First-principles data

LaYAg2 (space group P4/mmm); DFT-PBEsol (remark: without LO-TO splitting); highest zone-center phonon 140 cm⁻¹